First-principles data

As measured, unstrained CdSe (zincblende, F-43m) has a band gap of 1.7 eV (300 K). We ran GW (G0W0@HSE06) on cubic CdSe (space group F-43m) (ε_biax = +1.6% in the (110) plane) and found that its computed band gap is 1.70 eV.